| compound | symmetry | case | functional | remark | highest optical phonon frequency at Γ [cm⁻¹] |
|---|---|---|---|---|---|
| VMoSe3Te | P3m1 | - | rVV10 | without LO-TO splitting | 314 |
| GaAlPSb | Pmc21 | on the lattice of GaAlAsSb | HSE06 | without LO-TO splitting | 401 |
| RaMgSbH | P3m1 | - | r2SCAN | without LO-TO splitting | 1057 |
| Pt4NbW3 | I4/mmm | - | PBEsol | without LO-TO splitting | 213 |
| LaPtAs | P63/mmc | - | SevenNet-0 (machine-learned potential) | without LO-TO splitting | 170 |
| BaCuAlSi2 | I-4m2 | - | MACE-MPA-0 (machine-learned potential) | without LO-TO splitting | 325 |
| TaPt2 | Immm | [100]–[010] shear strain: +3.6% | PBEsol | without LO-TO splitting | 173 |
| Yb2ScInO | P4/mmm | - | r2SCAN | without LO-TO splitting | 355 |